crystal, case, method, remark, mean Hf polar displacement ⟨u_a⟩ [Å], mean polar off-centring of hafnium along the b axis [Å], c component of the average Hf polar displacement [Å], ionic contribution to the polarization based on formal charges [μC/cm2]
perovskite SrHfO3 with 1 Hf replaced by Zn and 2 Sr by La in a supercell of 8 formula units, "zero-stress geometry in P1, lowest-energy atomic arrangement found, axes chosen so that a_pc ≤ b_pc ≤ c_pc", DFT-LDA, not checked against measurements; includes local shifts around the defects, 0.003, 0.009, 0.010, 4.4